DFT results

Mg2Pb2SnS5 (R3m), +2.4% uniaxial strain along [0001] by DFT-r2SCAN (remark: without LO-TO splitting) => highest-frequency Γ mode without LO–TO splitting 326 cm^-1
Au₂YBa (P4/mmm, tetragonal) by PET-OMat-S (machine-learned potential) => lowest optical-branch frequency at the BZ center (negative for an imaginary mode) 43.35 cm^-1
In₃Mg (I4/mmm, tetragonal), using the TiIn₃ cell parameters by DFT-PBEsol => lowest optical-branch frequency at the BZ center (negative for an imaginary mode) 72.07 cm^-1
SrP₆ (Fddd, orthorhombic) by DFT-r2SCAN => formation enthalpy -0.2 eV per atom